DFT results

Q: What does vdW-DF-cx give for Rb4TeSe (P4/mmm)?
A: The lowest optical phonon at the zone centre (negative if imaginary) is 48.84 cm⁻¹.

Task: estimate the PBEsol+SOC result for WTaMoRu (P4mm) (remark: doubtful: it includes the strain energy of another functional's geometry).
Answer: formation energy -0.08 eV per atom

Q: What does PBEsol give for ScIr2In (Fm-3m) (remark: without LO-TO splitting)?
A: The highest zone-center phonon is 255 cm⁻¹.

Q: What does PBEsol give for LuFCl2 (C2/c) (at 12 GPa)?
A: The static dielectric constant is 9.1.